Calculated properties

We ran PBE0-D3(BJ)/SMD//B3LYP-D4 on Si–N bond cleavage by aqueous H₂PO₄⁻ in the silicon nitride cluster model Si(NHSiH₃)₂(NH₂)-NHSiH₃ (associative pathway, 3 additional explicit waters, etchant concentration 1 mol/L) (remark: this method missed its lab check) and found that its free energy of the pre-reaction complex with respect to the isolated reactants at 25 °C is 8.4 kJ mol⁻¹, its activation free energy from the separated reactants to the first transition state (Si–O bond formation) at 25 °C is 36.0 kJ mol⁻¹, its G(first intermediate, adduct) − G(separated reactants) at 25 °C is -3.6 kJ mol⁻¹, its G(TS2) − G(separated reactants) for H transfer at 25 °C is 2.5 kJ mol⁻¹, its Gibbs free energy of the second intermediate (adduct) relative to the separated reactants at 25 °C is 7.2 kJ mol⁻¹ and its ΔG(TS3, Si–N cleavage) vs. separated reactants at 25 °C is 16.8 kJ mol⁻¹.

When water attack on cluster-modeled ZrO₂ (Zr(OH)₃-OZr(OH)₃) with Zr-O bond rupture in aqueous solution (hydrolyzed in pure water, 2 more waters included explicitly) is calculated with ωB97M-V/SMD//B3LYP-D4 (remark: this method missed its lab check; includes the metal's uptake of water; the metal may hold too few waters; forms with a further bridge, which can be much lower, were left out), the free energy of the pre-reaction complex with respect to the isolated reactants at 25 °C is -64.2 kJ mol⁻¹ and the ΔGPC relative to isolated reactants (T = 25 °C) is -13.4 kJ mol⁻¹.

When the wet-etch step in which aqueous F⁻ together with NH₄⁺ breaks the Si-O bond of Si(OH)F₂-OSi(OH)₃ (cluster model for SiO₂) (3 additional explicit water molecules, 1 M preassociated etchant, associative pathway) is calculated with r²SCAN-D4/SMD//B3LYP-D4 (remark: this method missed its lab check), the free energy of the pre-reaction complex with respect to the isolated reactants at 25 °C is -14.0 kJ mol⁻¹, the activation free energy from the separated reactants to the first transition state (Si–F bond formation) at 25 °C is 9.6 kJ mol⁻¹, the G(first intermediate, adduct) − G(separated reactants) at 25 °C is -28.3 kJ mol⁻¹, the relative free energy of TS2 at 25 °C (Si-O bond formation, separated reactants taken as zero) is 11.5 kJ mol⁻¹, the Gibbs free energy of the second intermediate (adduct) relative to the separated reactants at 25 °C is 0.1 kJ mol⁻¹ and the TS3 Gibbs energy vs. free reactants (3 H transfers, 25 °C) is 23.9 kJ mol⁻¹.

We ran PBE0-D3(BJ)/SMD//B3LYP-D4 on the aqueous cleavage of the Al-N bond of Al(OH)F(H2O)-NHAl(OH)2(H2O) (a cluster model of AlN) by H3PO4 (3 further explicit waters, etchant at 1 mol/L, a path on which the metal first binds the new group) (remark: this method missed its lab check; includes the metal's uptake of water; the metal may hold too few waters; forms with a further bridge, which can be much lower, were left out) and found that its free energy of the pre-reaction complex with respect to the isolated reactants at 25 °C is -23.6 kJ mol⁻¹, its activation free energy from the separated reactants to the first transition state (Al–O bond formation) at 25 °C is -8.5 kJ mol⁻¹, its relative Gibbs energy ΔG of the intermediate (bond uncleaved, incoming non-water group bound to the metal, 25 °C, separated reactants as zero) is -68.0 kJ mol⁻¹ and its ΔGPC relative to isolated reactants (T = 25 °C) is -102.8 kJ mol⁻¹.